Computed values

Task: estimate the a mean-field microkinetic model on RPBE//rev-vdW-DF2 (worse than guessing on published processes) result for thermal ALD of Ru on Ru(0001) from Ru(cymene)(chd), then O2, then H2 (doses: 10 Pa for 2 s then 100 Pa for 10 s then 100 Pa for 10 s, with 5 s purges, chd: 1,3-cyclohexadiene, cymene: p-cymene) (remark: this model missed its lab check; the model has no sink for the precursor's carbon, so any that stays limits growth; no growth of Ru, with solid RuO2 favoured; that may be false, as this functional puts deposition too far uphill).
Answer: net per-cycle Ru growth at 100 °C 0.00 atoms/nm²